{"compound": "amorphous In-Ga oxide (In:Ga = 2:1)", "system": "O atom (bonded to 3 In; to 2 In and 1 Ga without the defect; 3.82 Å from the defect) at an O vacancy holding one H (charge -1; as H on metal; the missing O was bonded to 2 In and 2 Ga; nearest metals In at 1.6 Å, In at 2.0 Å, Ga at 2.2 Å, Ga at 3.0 Å and Ga at 3.3 Å)", "method": "r2SCAN meta-GGA", "remark": "not checked against measurements; a learned potential made the glass; it may ionize in a larger cell; metals trap two of the electrons, and in HSE06 such forms are almost never as stable as charge +1; includes a lasting rearrangement of the glass; without the cell's charged background, about 0.2 eV higher per unit of positive charge; with the core hole its sign may differ", "O 1s BE shift (initial state only) vs. mean O BE of the defect-free film [eV]": -0.32, "initial-state chemical shift of the O 1s XPS binding energy from the same atom's defect-free value [eV]": 0.23}
{"compound": "In2O3 in the amorphous phase", "system": "O atom (bonded to 4 In; 3.21 Å from the defect) at two interstitial H from a split H2 (charge 0; as one H on metal and a hydroxyl; the metals nearest to either H are In at 1.7 Å, In at 2.7 Å, In at 2.8 Å, In at 2.9 Å and In at 3.2 Å)", "method": "r2SCAN meta-GGA", "remark": "not checked against measurements; a learned potential made the glass; includes a lasting rearrangement of the glass; with the core hole its sign may differ", "O 1s BE shift (initial state only) vs. mean O BE of the defect-free film [eV]": -0.03, "initial-state chemical shift of the O 1s XPS binding energy from the same atom's defect-free value [eV]": 0.15}
{"compound": "a-In-Zn-O (cation ratio In:Zn = 5:1)", "system": "O atom (bonded to 4 In; 2.61 Å from the defect) at interstitial H (charge -1; as H on metal; nearest metals In at 1.8 Å, In at 2.2 Å, In at 2.8 Å, In at 3.0 Å and In at 3.3 Å)", "method": "r2SCAN meta-GGA", "remark": "not checked against measurements; a learned potential made the glass; the structure isn't a minimum in HSE06; usually not the lowest form at this charge; without the cell's charged background, about 0.2 eV higher per unit of positive charge; with the core hole its sign may differ", "O 1s BE shift (initial state only) vs. mean O BE of the defect-free film [eV]": -0.25, "initial-state chemical shift of the O 1s XPS binding energy from the same atom's defect-free value [eV]": -0.39}
{"compound": "a-In-Ga-O (cation ratio In:Ga = 1:5)", "system": "O atom (bonded to 1 In and 2 Ga; 2.98 Å from the defect) at an O vacancy holding one H (charge +1; as H on metal; the missing O was bonded to 4 Ga; nearest metals Ga at 1.9 Å, Ga at 2.1 Å, Ga at 2.5 Å, Ga at 2.7 Å and Ga at 3.0 Å)", "method": "r2SCAN meta-GGA", "remark": "not checked against measurements; a learned potential made the glass; the structure isn't a minimum in HSE06; includes a lasting rearrangement of the glass; without the cell's charged background, about 0.2 eV higher per unit of positive charge; with the core hole its sign may differ", "O 1s BE shift (initial state only) vs. mean O BE of the defect-free film [eV]": 0.17, "initial-state chemical shift of the O 1s XPS binding energy from the same atom's defect-free value [eV]": -0.10}
{"compound": "a-InGaZnO (In:Ga:Zn = 2:3:1)", "system": "O atom (bonded to 3 In and 1 Ga; 3.11 Å from the defect) at an O vacancy holding one H (charge +1; as H on metal; the missing O was bonded to 1 In, 1 Ga and 1 Zn; nearest metals In at 1.7 Å, Zn at 2.1 Å, Ga at 2.4 Å, In at 3.2 Å and In at 3.4 Å)", "method": "r2SCAN meta-GGA", "remark": "not checked against measurements; a learned potential made the glass; includes a lasting rearrangement of the glass; without the cell's charged background, about 0.2 eV higher per unit of positive charge; with the core hole its sign may differ", "O 1s BE shift (initial state only) vs. mean O BE of the defect-free film [eV]": 1.07, "initial-state chemical shift of the O 1s XPS binding energy from the same atom's defect-free value [eV]": 0.09}
{"compound": "a-InGaZnO (In:Ga:Zn = 1:1:2)", "system": "O atom (bonded to 2 In and 1 Zn; 3.42 Å from the defect) at interstitial H (charge -1; as H on metal; nearest metals Zn at 1.7 Å, In at 2.0 Å, In at 2.8 Å, Zn at 3.1 Å and Ga at 3.4 Å)", "method": "r2SCAN meta-GGA", "remark": "not checked against measurements; a learned potential made the glass; usually not the lowest form at this charge; without the cell's charged background, about 0.2 eV higher per unit of positive charge; with the core hole its sign may differ", "O 1s BE shift (initial state only) vs. mean O BE of the defect-free film [eV]": -0.43, "initial-state chemical shift of the O 1s XPS binding energy from the same atom's defect-free value [eV]": 0.00}
{"compound": "a-InGaZnO (In:Ga:Zn = 5:1:6)", "system": "O atom (bonded to 3 In and 1 Zn; 2.50 Å from the defect) at an O vacancy with one H 2.0 Å away (charge -1; as H on metal; the missing O was bonded to 1 In, 1 Ga and 1 Zn; the metals nearest to the vacant site are Zn at 1.6 Å, Ga at 1.7 Å, In at 2.3 Å, Zn at 3.4 Å and In at 3.4 Å)", "method": "r2SCAN meta-GGA", "remark": "not checked against measurements; a learned potential made the glass; it may ionize in a larger cell; metals trap two of the electrons, and in HSE06 such forms are almost never as stable as charge +1; without the cell's charged background, about 0.2 eV higher per unit of positive charge; with the core hole its sign may differ", "O 1s BE shift (initial state only) vs. mean O BE of the defect-free film [eV]": -0.32, "initial-state chemical shift of the O 1s XPS binding energy from the same atom's defect-free value [eV]": -0.29}
{"compound": "a-InGaZnO (In:Ga:Zn = 1:2:1)", "system": "O atom (bonded to 1 In and 3 Ga; 2.64 Å from the defect) at interstitial H (charge +1; as a hydroxyl; nearest metals Ga at 2.3 Å, In at 2.6 Å, Ga at 2.8 Å, Ga at 2.8 Å and Ga at 2.9 Å)", "method": "r2SCAN meta-GGA", "remark": "not checked against measurements; a learned potential made the glass; without the cell's charged background, about 0.2 eV higher per unit of positive charge; with the core hole its sign may differ", "O 1s BE shift (initial state only) vs. mean O BE of the defect-free film [eV]": 0.47, "initial-state chemical shift of the O 1s XPS binding energy from the same atom's defect-free value [eV]": 0.07}
{"compound": "a-InGaZnO (In:Ga:Zn = 1:1:4)", "system": "O atom (bonded to 2 In and 2 Zn; 3.60 Å from the defect) at interstitial H (charge -1; as H on metal; nearest metals Zn at 1.9 Å, In at 1.9 Å, Zn at 2.2 Å, Zn at 2.5 Å and Zn at 3.2 Å)", "method": "r2SCAN meta-GGA", "remark": "not checked against measurements; a learned potential made the glass; usually not the lowest form at this charge; includes a lasting rearrangement of the glass; without the cell's charged background, about 0.2 eV higher per unit of positive charge; with the core hole its sign may differ", "O 1s BE shift (initial state only) vs. mean O BE of the defect-free film [eV]": -0.40, "initial-state chemical shift of the O 1s XPS binding energy from the same atom's defect-free value [eV]": -0.05}
{"compound": "a-In-Zn-O (cation ratio In:Zn = 1:5)", "system": "O atom (bonded to 1 In and 3 Zn; 3.84 Å from the defect) at interstitial H (charge -1; as a hydroxyl; nearest metals Zn at 2.4 Å, Zn at 2.5 Å, Zn at 2.7 Å, Zn at 2.8 Å and Zn at 2.8 Å)", "method": "r2SCAN meta-GGA", "remark": "not checked against measurements; a learned potential made the glass; it may ionize in a larger cell; metals trap two of the electrons, and in HSE06 such forms are almost never as stable as charge +1; without the cell's charged background, about 0.2 eV higher per unit of positive charge; with the core hole its sign may differ", "O 1s BE shift (initial state only) vs. mean O BE of the defect-free film [eV]": -0.22, "initial-state chemical shift of the O 1s XPS binding energy from the same atom's defect-free value [eV]": 0.03}
{"compound": "a-InGaZnO (In:Ga:Zn = 3:1:1)", "system": "O atom (neighbours Ga at 1.90 Å (which has 5 O), In at 2.01 Å (4 O), In at 2.03 Å (5 O); 2.67 Å from the defect) at an O vacancy (charge 0; the missing O was bonded to 4 In; nearest metals In at 1.9 Å, In at 2.3 Å, In at 2.6 Å, In at 2.6 Å and In at 2.8 Å)", "method": "r2SCAN meta-GGA", "remark": "not checked against measurements; a learned potential made the glass; it may ionize in a larger cell; with the core hole its sign may differ", "O 1s BE shift (initial state only) vs. mean O BE of the defect-free film [eV]": 0.00, "initial-state chemical shift of the O 1s XPS binding energy from the same atom's defect-free value [eV]": 0.27}
{"compound": "amorphous In-Zn oxide (In:Zn = 2:1)", "system": "O atom (bonded to 4 Zn; 2.60 Å from the defect) at an O vacancy holding two H (charge 0; as two H on metals; the missing O was bonded to 2 In and 2 Zn; nearest metals Zn at 2.1 Å, In at 2.3 Å, In at 2.5 Å, In at 3.0 Å and Zn at 3.3 Å)", "method": "r2SCAN meta-GGA", "remark": "not checked against measurements; a learned potential made the glass; includes a lasting rearrangement of the glass; with the core hole its sign may differ", "O 1s BE shift (initial state only) vs. mean O BE of the defect-free film [eV]": 0.27, "initial-state chemical shift of the O 1s XPS binding energy from the same atom's defect-free value [eV]": 0.32}
{"compound": "a-Ga-Zn-O (cation ratio Ga:Zn = 5:1)", "system": "O atom (bonded to 2 Ga and 1 Zn; 2.82 Å from the defect) at an O vacancy holding one H (charge +1; as H on metal; the missing O was bonded to 2 Ga and 1 Zn; nearest metals Ga at 2.0 Å, Ga at 2.0 Å, Zn at 2.6 Å, Ga at 3.1 Å and Ga at 3.3 Å)", "method": "r2SCAN meta-GGA", "remark": "not checked against measurements; a learned potential made the glass; without the cell's charged background, about 0.2 eV higher per unit of positive charge; with the core hole its sign may differ", "O 1s BE shift (initial state only) vs. mean O BE of the defect-free film [eV]": -0.01, "initial-state chemical shift of the O 1s XPS binding energy from the same atom's defect-free value [eV]": 0.26}
{"compound": "a-InGaZnO (In:Ga:Zn = 5:1:3)", "system": "O atom (bonded to 1 In and 2 Zn; to 2 In and 2 Zn without the defect; 1.67 Å from the defect) at interstitial H (charge +1; as a hydroxyl; nearest metals In at 2.5 Å, Ga at 2.5 Å, Zn at 2.9 Å, In at 2.9 Å and In at 3.1 Å)", "method": "r2SCAN meta-GGA", "remark": "not checked against measurements; a learned potential made the glass; includes a lasting rearrangement of the glass; without the cell's charged background, about 0.2 eV higher per unit of positive charge; with the core hole its sign may differ", "O 1s BE shift (initial state only) vs. mean O BE of the defect-free film [eV]": 0.25, "initial-state chemical shift of the O 1s XPS binding energy from the same atom's defect-free value [eV]": 0.01}
{"compound": "a-InGaZnO (In:Ga:Zn = 3:2:1)", "system": "O atom (bonded to 1 Ga and 2 Zn; to 1 In, 1 Ga and 2 Zn without the defect; 2.84 Å from the defect) at an O vacancy holding one H (charge -1; as H on metal; the missing O was bonded to 1 In, 1 Ga and 2 Zn; nearest metals Ga at 1.8 Å, Zn at 2.1 Å, In at 2.4 Å, Zn at 2.7 Å and Ga at 3.2 Å)", "method": "r2SCAN meta-GGA", "remark": "not checked against measurements; a learned potential made the glass; it may ionize in a larger cell; metals trap two of the electrons, and in HSE06 such forms are almost never as stable as charge +1; without the cell's charged background, about 0.2 eV higher per unit of positive charge; with the core hole its sign may differ", "O 1s BE shift (initial state only) vs. mean O BE of the defect-free film [eV]": -0.59, "initial-state chemical shift of the O 1s XPS binding energy from the same atom's defect-free value [eV]": -0.03}
{"compound": "Ga2O3 in the amorphous phase", "system": "O atom (bonded to 3 Ga; 3.26 Å from the defect) at interstitial H (charge -1; as H on metal; nearest metals Ga at 1.6 Å, Ga at 2.3 Å, Ga at 3.0 Å, Ga at 3.1 Å and Ga at 3.2 Å)", "method": "r2SCAN meta-GGA", "remark": "not checked against measurements; a learned potential made the glass; usually not the lowest form at this charge; without the cell's charged background, about 0.2 eV higher per unit of positive charge; with the core hole its sign may differ", "O 1s BE shift (initial state only) vs. mean O BE of the defect-free film [eV]": 0.21, "initial-state chemical shift of the O 1s XPS binding energy from the same atom's defect-free value [eV]": -0.02}
{"compound": "a-In-Ga-O (cation ratio In:Ga = 1:2)", "system": "O atom (bonded to 1 In and 2 Ga; 3.73 Å from the defect) at an O vacancy (charge 0; the missing O was bonded to 2 In and 2 Ga; nearest metals Ga at 1.5 Å, In at 1.8 Å, In at 2.2 Å, Ga at 2.5 Å and Ga at 3.7 Å)", "method": "r2SCAN meta-GGA", "remark": "not checked against measurements; a learned potential made the glass; with the core hole its sign may differ", "O 1s BE shift (initial state only) vs. mean O BE of the defect-free film [eV]": 0.06, "initial-state chemical shift of the O 1s XPS binding energy from the same atom's defect-free value [eV]": -0.18}
{"compound": "amorphous In-Ga-Zn oxide (In:Ga:Zn = 3:1:2)", "system": "O atom (bonded to 1 In, 1 Ga and 2 Zn; to 2 In, 1 Ga and 1 Zn without the defect; 3.15 Å from the defect) at interstitial H (charge -1; as a hydroxyl; nearest metals Zn at 2.4 Å, Zn at 2.5 Å, Ga at 2.9 Å, Ga at 3.2 Å and In at 3.3 Å)", "method": "r2SCAN meta-GGA", "remark": "not checked against measurements; a learned potential made the glass; it may ionize in a larger cell; metals trap two of the electrons, and in HSE06 such forms are almost never as stable as charge +1; includes a lasting rearrangement of the glass; without the cell's charged background, about 0.2 eV higher per unit of positive charge; with the core hole its sign may differ", "O 1s BE shift (initial state only) vs. mean O BE of the defect-free film [eV]": -0.52, "initial-state chemical shift of the O 1s XPS binding energy from the same atom's defect-free value [eV]": -0.07}
{"compound": "a-Ga-Zn-O (cation ratio Ga:Zn = 1:2)", "system": "O atom (bonded to 1 Ga and 3 Zn; to 1 Ga and 2 Zn without the defect; 3.78 Å from the defect) at an O vacancy (charge 0; the missing O was bonded to 4 Zn; nearest metals Zn at 1.7 Å, Zn at 1.8 Å, Zn at 2.0 Å, Zn at 3.1 Å and Zn at 3.3 Å)", "method": "r2SCAN meta-GGA", "remark": "not checked against measurements; a learned potential made the glass; with the core hole its sign may differ", "O 1s BE shift (initial state only) vs. mean O BE of the defect-free film [eV]": 0.20, "initial-state chemical shift of the O 1s XPS binding energy from the same atom's defect-free value [eV]": 0.42}
{"compound": "amorphous In-Zn oxide (In:Zn = 1:1)", "system": "O atom (bonded to 2 In and 2 Zn; 3.37 Å from the defect) at an O vacancy (charge +2; the missing O was bonded to 1 In and 2 Zn; nearest metals Zn at 2.0 Å, In at 2.1 Å, Zn at 2.4 Å, Zn at 3.4 Å and Zn at 3.4 Å)", "method": "r2SCAN meta-GGA", "remark": "not checked against measurements; a learned potential made the glass; includes a lasting rearrangement of the glass; without the cell's charged background, about 0.2 eV higher per unit of positive charge; with the core hole its sign may differ", "O 1s BE shift (initial state only) vs. mean O BE of the defect-free film [eV]": 0.35, "initial-state chemical shift of the O 1s XPS binding energy from the same atom's defect-free value [eV]": 0.22}
{"compound": "amorphous Ga-Zn oxide (Ga:Zn = 1:1)", "system": "O atom (bonded to 1 Ga and 3 Zn; 3.27 Å from the defect) at an O vacancy (charge 0; the missing O was bonded to 2 Ga and 1 Zn; nearest metals Ga at 1.4 Å, Zn at 1.8 Å, Ga at 2.0 Å, Zn at 3.1 Å and Zn at 3.2 Å)", "method": "r2SCAN meta-GGA", "remark": "not checked against measurements; a learned potential made the glass; with the core hole its sign may differ", "O 1s BE shift (initial state only) vs. mean O BE of the defect-free film [eV]": 0.30, "initial-state chemical shift of the O 1s XPS binding energy from the same atom's defect-free value [eV]": 0.15}
{"compound": "amorphous In-Zn oxide (In:Zn = 1:3)", "system": "O atom (bonded to 3 In and 1 Zn; 3.53 Å from the defect) at interstitial H (charge -1; as H on metal; nearest metals In at 1.8 Å, Zn at 2.5 Å, Zn at 2.6 Å, Zn at 2.7 Å and Zn at 3.2 Å)", "method": "r2SCAN meta-GGA", "remark": "not checked against measurements; a learned potential made the glass; usually not the lowest form at this charge; without the cell's charged background, about 0.2 eV higher per unit of positive charge; with the core hole its sign may differ", "O 1s BE shift (initial state only) vs. mean O BE of the defect-free film [eV]": -0.32, "initial-state chemical shift of the O 1s XPS binding energy from the same atom's defect-free value [eV]": 0.05}
{"compound": "a-Ga-Zn-O (cation ratio Ga:Zn = 1:5)", "system": "O atom (bonded to 1 Ga and 2 Zn; to 1 Ga and 3 Zn without the defect; 2.50 Å from the defect) at an O vacancy (charge +2; the missing O was bonded to 2 Ga and 1 Zn; nearest metals Ga at 1.9 Å, Zn at 2.2 Å, Zn at 3.3 Å, Zn at 3.5 Å and Zn at 3.5 Å)", "method": "r2SCAN meta-GGA", "remark": "not checked against measurements; a learned potential made the glass; includes a lasting rearrangement of the glass; without the cell's charged background, about 0.2 eV higher per unit of positive charge; with the core hole its sign may differ", "O 1s BE shift (initial state only) vs. mean O BE of the defect-free film [eV]": 0.16, "initial-state chemical shift of the O 1s XPS binding energy from the same atom's defect-free value [eV]": -0.06}
{"compound": "a-Ga-Zn-O (cation ratio Ga:Zn = 2:1)", "system": "O atom (bonded to 3 Ga; 3.97 Å from the defect) at an O vacancy (charge 0; the missing O was bonded to 2 Ga and 1 Zn; nearest metals Ga at 1.4 Å, Zn at 1.7 Å, Ga at 1.8 Å, Zn at 3.3 Å and Ga at 3.5 Å)", "method": "r2SCAN meta-GGA", "remark": "not checked against measurements; a learned potential made the glass; with the core hole its sign may differ", "O 1s BE shift (initial state only) vs. mean O BE of the defect-free film [eV]": 0.08, "initial-state chemical shift of the O 1s XPS binding energy from the same atom's defect-free value [eV]": 0.00}